Calculations on NaBaSrO6I in F-43m with MACE-MPA-0 (machine-learned potential) (remark: doubtful: the cell and its end members may not have kept one structure) yield an energy of mixing from NaBa2O6I and NaSr2O6I in the Fm-3m structure of 6.130 meV/atom.